Task: estimate the PBEsol result for Al2PAs (space group P3m1).
Answer: lowest Γ-point phonon frequency excluding acoustic modes (imaginary reported as negative) 82.75 1/cm and average high-frequency dielectric constant 8.952

Task: estimate the LDA result for ZrN (space group P63/mmc) (+3% biaxial strain in the (0001) plane, other dimensions held).
Answer: lowest Γ-point phonon frequency excluding acoustic modes (imaginary reported as negative) 164.3 1/cm

Task: estimate the PBEsol result for ordered Mg0.75Zn0.25O (space group P4/mmm, tetragonal).
Answer: lowest Γ-point phonon frequency excluding acoustic modes (imaginary reported as negative) 146.2 1/cm and average high-frequency dielectric constant 3.663

Q: What does PET-OMAD-S (machine-learned potential) give for Re3P2S3 (space group P-62m, hexagonal)?
A: The lowest Γ-point phonon frequency excluding acoustic modes (imaginary reported as negative) is 74.22 1/cm.